With r2SCAN+rVV10, we obtain for Ba₂MgS₃ (barium magnesium sulfide) [Pnma, orthorhombic] a linear pressure coefficient of Eg of -36.5 meV/GPa, a calculated dE_g/d ln V of 1.73 eV, a calculated volume deformation potential of the minimum direct band gap of 1.73 eV and a bulk modulus of elasticity of 47.6 GPa. With r2SCAN, we obtain for CdRbClF₂ [P4mm, tetragonal] a conduction-band density-of-states effective mass of 0.45 m0, a NC (300 K) of 7.6e+18 cm^-3, an energy offset of the second conduction band from the first of 3.97 eV, a mh* of 5.4 m0, a hole DOS mass mdh of 15 m0 and a Nv at room temperature of 1.4e+21 cm^-3. Calculations on platinum diarsenide (PtAs₂) [Pnnm, orthorhombic] with r2SCAN yield an interband imaginary permittivity ε″ at 0.5 eV of 0.46, an interband imaginary permittivity ε″ at 0.75 eV of 2.1, an interband imaginary permittivity ε″ at 1 eV of 3.8, an interband imaginary permittivity ε″ at 1.25 eV of 4.8, an interband imaginary permittivity ε″ at 1.5 eV of 18 and an interband imaginary permittivity ε″ at 2 eV of 23. With r2SCAN, we obtain for Ga₂Zr₈C₃N₃ [P-3m1, trigonal] a C 2p orbital occupancy per atom of 3.3, a C 2p-band center vs. EF (occupied states) of -2.99 eV, a N 2p orbital occupancy per atom of 4.1 and a N 2p-band center vs. EF (occupied states) of -5.29 eV. Calculations on Li₂Cr₂TiS₆ (lithium chromium titanium sulfide) [C2/m, monoclinic] with r2SCAN yield a net magnetization of 0.00 μB per atom. With HSE06, we obtain for C₁₈H₁₂F₃NO₃ [P-1, triclinic] a calculated min. direct gap of 3.62 eV and a bandgap calculated with spin–orbit coupling (SOC) of 3.60 eV. Calculations on YSc₂AgC (yttrium scandium silver carbide) [P4/mmm, tetragonal] with r2SCAN yield a zz component of the Ag electric-field-gradient tensor in its principal axis system of -12.0 ×10²¹ V/m², an EFG asymmetry (Ag) of 0.00, a zz component of the C electric-field-gradient tensor in its principal axis system of 0.84 ×10²¹ V/m² and an EFG asymmetry (C) of 0.00. Calculations on intermetallic CuAg₂ [P4/nmm, tetragonal] with r2SCAN yield a 450 nm reflectance of 64 %, a 550 nm reflectance of 80 %, a 633 nm reflectance of 91 % and a 650 nm reflectance of 92 %. Calculations on RaCaAs2 [P-6m2] with r2SCAN+rVV10 yield a real dielectric function ε1(633 nm) of 10 and an optical dielectric constant (imaginary part, 633 nm) of 4.1. With r2SCAN, we obtain for intermetallic Ti₄MnCo₃ [P4/mmm, tetragonal] an elastic constant C11 of 314 GPa, an elastic constant C12 of 96.4 GPa, an elastic constant C13 of 97.9 GPa, an elastic constant C33 of 303 GPa, an elastic constant C44 of 75.4 GPa and an elastic constant C66 of 78.1 GPa. Calculations on intermetallic La₂Pd₃AuGa₄ [P-4m2, tetragonal] with r2SCAN (remark: metallic, and in good metals electrons carry most of the heat) yield a Pugh's ratio B/G of 5.87, a longitudinal speed of sound of 3.82 km/s, a shear wave velocity of 1.42 km/s, a Debye-averaged speed of sound of 1.62 km/s, a Debye characteristic temperature of 177 K and a minimal lattice thermal conductivity (k_min) of 0.50 W/m·K. With r2SCAN+U, we obtain for cobalt pyrophosphate (Co₂P₂O₇) [P-1, triclinic] an elastic constant C11 of 206 GPa, an elastic constant C12 of 112 GPa, an elastic constant C13 of 106 GPa, an elastic constant C22 of 203 GPa, an elastic constant C23 of 128 GPa and an elastic constant C33 of 197 GPa. With r2SCAN, we obtain for Sc₂Fe₃Si (scandium iron silicide) [Amm2, orthorhombic] a first-neighbor distance r(Fe–Fe) of 2.47 angstrom, a first-neighbor distance r(Si–Si) of 2.50 angstrom and a minimum scandium–iron bond distance d_min of 2.85 angstrom. With r2SCAN, we obtain for intermetallic Ca₂ZnGa₃Al₄ [P-4m2, tetragonal] a modulus of rigidity (G) of 32.3 GPa, a Young's modulus E of 83.1 GPa, a Poisson's ratio (μ) of 0.29, a crystallographic density Dx of 3.90 g/cm^3, a bulk modulus of elasticity of 64.8 GPa and an elastic anisotropy (universal index) of 0.67. With r2SCAN, we obtain for La₂Pt₃AlSi₄ (lanthanum platinum aluminum silicide) [P-4m2, tetragonal] an absolute value of the nuclear quadrupole coupling constant of aluminum of 8.23 MHz and a highest nuclear quadrupole resonance frequency of aluminum of 2.47 MHz. Calculations on intermetallic Ca₈Ir₂Pd [Cm, monoclinic] with r2SCAN yield an enthalpy of formation of -0.32 eV atom⁻¹. With r2SCAN, we obtain for Bi2MgRhO6 [P21/c] an elastic constant C46 of 0.9 GPa. With r2SCAN, we obtain for Ta4Ir5Sb5 [I-4] an enthalpy of formation of -0.58 eV atom⁻¹. With r2SCAN, we obtain for intermetallic V₂CoAl [I4/mmm, tetragonal] an unscreened intraband plasma energy of 2.58 eV, a minimum principal-axis bare plasma energy ħω_p,min of 1.94 eV, a lowest plasmon excitation energy of 19.20 eV, an opaque-surface solar absorptance α_sol of 41 %, a light transmittance τv of a 10 nm layer of 13 % and a hyperbolic window width of 0.00 eV. Calculations on Hf₂Rh₅As (hafnium rhodium arsenide) [Pbam, orthorhombic] with r2SCAN yield a zz component of the Hf electric-field-gradient tensor in its principal axis system of -8.94 ×10²¹ V/m², an EFG asymmetry (Hf) of 0.08, an absolute value of the nuclear quadrupole coupling constant of hafnium of 728 MHz, a highest nuclear quadrupole resonance frequency of hafnium of 156 MHz, a zz component of the As electric-field-gradient tensor in its principal axis system of 9.07 ×10²¹ V/m² and an EFG asymmetry (As) of 0.37. With r2SCAN, we obtain for intermetallic MgCuAu₂ [P4/mmm, tetragonal] a Cu 3d orbital occupancy per atom of 9.8, a Cu 3d-band center vs. EF (occupied states) of -2.47 eV, an Au 5d orbital occupancy per atom of 9.8 and an Au 5d-band center vs. EF (occupied states) of -4.94 eV. With r2SCAN, we obtain for intermetallic WRh₆Pt₂ [C2/m, monoclinic] a Bader volume averaged over W sites of 12.6 Å³, a Bader volume averaged over Rh sites of 13.9 Å³ and a Bader volume averaged over Pt sites of 16.0 Å³. With r2SCAN+rVV10, we obtain for BiTaF₈ (bismuth tantalum fluoride) [P2₁/m, monoclinic] an energy above the convex hull of 10 meV per atom, a crystal binding energy relative to isolated atoms of 4.95 eV atom⁻¹, a crystallographic density Dx of 6.18 g/cm^3 and an E_form (SOC) of -3.090 eV atom⁻¹. Calculations on β-cesium tin bromide with r2SCAN+rVV10 yield a zz component of the Cs electric-field-gradient tensor in its principal axis system of 4.61 ×10²¹ V/m², an EFG asymmetry (Cs) of 0.26, an absolute value of the nuclear quadrupole coupling constant of cesium of 0.382 MHz, a highest nuclear quadrupole resonance frequency of cesium of 0.081 MHz, a zz component of the Sn electric-field-gradient tensor in its principal axis system of 0.153 ×10²¹ V/m² and an EFG asymmetry (Sn) of 0.00. Calculations on InTa₄C₂As [P-6m2, hexagonal] with r2SCAN yield an elastic constant C11 of 314 GPa, an elastic constant C12 of 85.3 GPa, an elastic constant C13 of 174 GPa, an elastic constant C33 of 313 GPa and an elastic constant C44 of 143 GPa. Calculations on SrSnGe [P63/mmc] with r2SCAN yield a Sn 5s orbital occupancy per atom of 1.5, a Sn 5s-band center vs. EF (occupied states) of -8.01 eV, a Sn 5p orbital occupancy per atom of 3.0, a Sn 5p-band center vs. EF (occupied states) of -3.33 eV, a Ge 4s orbital occupancy per atom of 1.5 and a Ge 4s-band center vs. EF (occupied states) of -9.06 eV. Calculations on RbCeZn₂Cl₈ (rubidium cerium zinc chloride) [R-3, rhombohedral] with r2SCAN+U yield a minimum zinc–chlorine bond distance d_min of 2.18 angstrom, a minimum cerium–chlorine bond distance d_min of 2.78 angstrom and a minimum rubidium–chlorine bond distance d_min of 3.72 angstrom. With r2SCAN, we obtain for CoRhAs₆ (cobalt rhodium arsenide) [C2/m, monoclinic] an elastic constant C46 of -0.1 GPa. With r2SCAN, we obtain for intermetallic Ag₄InGa₄ [P4₂/nmc, tetragonal] a hyperbolic window width of 0.00 eV and an average interband ε₂ between 800 and 2500 nm of 57. With r2SCAN+rVV10, we obtain for Sr₆P₃O [Cmc2₁, orthorhombic] a Bader volume averaged over Sr sites of 22.9 Å³, a Bader volume averaged over P sites of 49.5 Å³ and a Bader volume averaged over O sites of 22.5 Å³. Calculations on CsNa₂AgCl₄ (cesium sodium silver chloride) [Cmcm, orthorhombic] with r2SCAN+rVV10 yield an E(VB) − E(VB−1) of 0.00 eV. Calculations on Y3Rh3InSn2 [Amm2] with r2SCAN yield a color coordinate L* of 74, a CIELAB a* of -1, a colour coordinate b* of -2 and a chroma C* of 2.